Simulation summary

1. tantalum, (111)-cut slab, approximately 10 Å thick, with Ti on the outermost Ta sites: PBE mean distance to the nearest neighbour 2.721 Å, height between the outermost atoms 9.136 Å, distance from a replaced site to the nearest atom of the rest of the film 2.652 Å
2. FeZnTe2 (P-3m1, trigonal), (11-20) surface, slab thickness = 8.3 Å: PBEsol (remark: doubtful) mean distance to the nearest neighbour 2.519 Å, distance between the film's outermost nuclei 6.653 Å, shortest distance between two atoms 2.457 Å
3. rhombohedral Bi (R-3m), (11-20) surface, 13.7 Å film: PBE mean distance to the nearest neighbour 3.058 Å, distance between the film's outermost nuclei 11.29 Å, shortest distance between two atoms 3.053 Å
4. Cs4PF (Pmn21), (100) surface, 5.7 Å film: PBEsol mean distance to the nearest neighbour 2.856 Å, distance between the film's outermost nuclei 4.128 Å, shortest distance between two atoms 2.672 Å
5. 2H-CuGaO2, (10-10) surface, slab thickness = 5.2 Å: PBE mean distance to the nearest neighbour 1.878 Å, distance between the film's outermost nuclei 4.296 Å, shortest distance between two atoms 1.856 Å
6. Zr3CN2 (P-3m1, trigonal), (10-10) surface, slab thickness = 8.5 Å: PBEsol mean distance to the nearest neighbour 2.139 Å, distance between the film's outermost nuclei 7.111 Å, shortest distance between two atoms 2.026 Å
7. Pb2SnSi3Ge6 (P31m, trigonal), (10-10) surface, slab thickness = 12.4 Å: r2SCAN mean distance to the nearest neighbour 2.493 Å, distance between the film's outermost nuclei 12.01 Å, shortest distance between two atoms 2.353 Å
8. hexagonal yttrium oxide (P-3m1, trigonal), (0001) surface, slab thickness = 17.7 Å: PBE mean distance to the nearest neighbour 2.278 Å, distance between the film's outermost nuclei 16.02 Å, shortest distance between two atoms 2.200 Å
9. AlGaIn2Se6 (Cm, monoclinic), ultrathin sheet, number of layers: 1: PBE+D3(BJ) mean distance to the nearest neighbour 2.495 Å, height between the outermost atoms 3.785 Å, lattice constant a 3.821 Å, lattice constant b 11.51 Å
10. titanium phosphide (P6_3/mmc, hexagonal), (11-20) surface, slab thickness = 5.2 Å: PBEsol mean distance to the nearest neighbour 2.349 Å, distance between the film's outermost nuclei 3.858 Å, shortest distance between two atoms 2.301 Å
11. beta-iron monoboride (Pnma, orthorhombic), (010) surface, slab thickness = 8.8 Å: PBE mean distance to the nearest neighbour 1.935 Å, distance between the film's outermost nuclei 7.306 Å, shortest distance between two atoms 1.763 Å
12. tetragonal hafnium oxide, (100) surface, slab thickness = 8.9 Å: PBEsol mean distance to the nearest neighbour 2.058 Å, distance between the film's outermost nuclei 7.280 Å, shortest distance between two atoms 2.012 Å
13. ordered In0.5Ga0.5Te (R-3m, rhombohedral), (11-20) surface, slab thickness = 8.5 Å: r2SCAN mean distance to the nearest neighbour 2.800 Å, distance between the film's outermost nuclei 7.137 Å, shortest distance between two atoms 2.672 Å
14. PdNiSi (F-43m, cubic), (110) surface, slab thickness = 7.8 Å: PBE mean distance to the nearest neighbour 2.352 Å, distance between the film's outermost nuclei 5.917 Å, shortest distance between two atoms 2.320 Å
15. ferruccite (sodium tetrafluoroborate), (001) surface, slab thickness = 13.7 Å: r2SCAN mean distance to the nearest neighbour 1.548 Å, distance between the film's outermost nuclei 12.39 Å, shortest distance between two atoms 1.389 Å
16. NbTi4N5 (Immm, orthorhombic), (001) surface, slab thickness = 22.6 Å: PBEsol mean distance to the nearest neighbour 2.070 Å, distance between the film's outermost nuclei 21.01 Å, shortest distance between two atoms 1.942 Å
17. Zr2SrBaO6 (I-42m, tetragonal), (100) surface, slab thickness = 8.8 Å: PBE mean distance to the nearest neighbour 2.149 Å, distance between the film's outermost nuclei 7.885 Å, shortest distance between two atoms 1.930 Å
18. aluminum niobate (Cmmm, orthorhombic), (010) surface, slab thickness = 9.9 Å: PBE mean distance to the nearest neighbour 1.919 Å, distance between the film's outermost nuclei 9.112 Å, shortest distance between two atoms 1.868 Å
19. Ti4CrFe2Ni (R3m), (11-20) surface, 8.5 Å film: PBE (remark: doubtful) mean distance to the nearest neighbour 2.476 Å, distance between the film's outermost nuclei 6.378 Å, shortest distance between two atoms 2.361 Å
20. SnNa3 (I4/mmm, tetragonal), (100) surface, slab thickness = 4.8 Å: PBEsol mean distance to the nearest neighbour 3.163 Å, distance between the film's outermost nuclei 3.780 Å, shortest distance between two atoms 3.116 Å
21. ordered In0.5Ga0.5As (P3m1, trigonal), (11-20) surface, slab thickness = 4.2 Å: PBE mean distance to the nearest neighbour 2.483 Å, distance between the film's outermost nuclei 2.802 Å, shortest distance between two atoms 2.435 Å
22. copper disulfide (Pa-3, cubic), (001) surface, slab thickness = 11.4 Å: PBEsol mean distance to the nearest neighbour 2.154 Å, distance between the film's outermost nuclei 9.789 Å, shortest distance between two atoms 2.038 Å
23. VRuO4 (Cmmm, orthorhombic), (100) surface, slab thickness = 13.0 Å: PBEsol mean distance to the nearest neighbour 1.884 Å, distance between the film's outermost nuclei 12.28 Å, shortest distance between two atoms 1.776 Å
24. Cu2NbTi (P2/m, monoclinic), (100) surface, slab thickness = 14.4 Å: PBEsol mean distance to the nearest neighbour 2.614 Å, distance between the film's outermost nuclei 12.52 Å, shortest distance between two atoms 2.553 Å
25. K (Im-3m), (110) surface, 11.2 Å film: PBE mean distance to the nearest neighbour 4.539 Å, distance between the film's outermost nuclei 7.441 Å, shortest distance between two atoms 4.539 Å
26. 4H hexagonal silver, (0001) surface, slab thickness = 7.0 Å: PBEsol mean distance to the nearest neighbour 2.852 Å, distance between the film's outermost nuclei 4.640 Å, shortest distance between two atoms 2.852 Å
27. aluminum monoxycarbide (P-6m2, hexagonal), (11-20) surface, slab thickness = 5.1 Å: LDA mean distance to the nearest neighbour 1.918 Å, distance between the film's outermost nuclei 3.640 Å, shortest distance between two atoms 1.897 Å
28. TaCsTe3 (P6_3/mmc, hexagonal), (10-10) surface, slab thickness = 13.8 Å: PBEsol mean distance to the nearest neighbour 2.984 Å, distance between the film's outermost nuclei 11.44 Å, shortest distance between two atoms 2.766 Å
29. ZrHfCo4Si4 (C2/m, monoclinic), (010) surface, slab thickness = 5.6 Å: PBE mean distance to the nearest neighbour 2.335 Å, distance between the film's outermost nuclei 4.054 Å, shortest distance between two atoms 2.181 Å
30. ordered Ta0.75Nb0.25S2, ultrathin sheet: r2SCAN mean distance to the nearest neighbour 2.469 Å, height between the outermost atoms 3.127 Å, lattice constant a 6.688 Å, mean distance from Ta to its 6 nearest neighbours 2.474 Å, mean distance from Nb to its 6 nearest neighbours 2.479 Å
31. RuNiGeSi (P21), (001) surface, 4.8 Å film: PBE mean distance to the nearest neighbour 2.333 Å, distance between the film's outermost nuclei 3.746 Å, shortest distance between two atoms 2.265 Å
32. cesium oxide (R-3m, rhombohedral), (11-20) surface, slab thickness = 10.7 Å: PBE mean distance to the nearest neighbour 2.703 Å, distance between the film's outermost nuclei 8.835 Å, shortest distance between two atoms 2.583 Å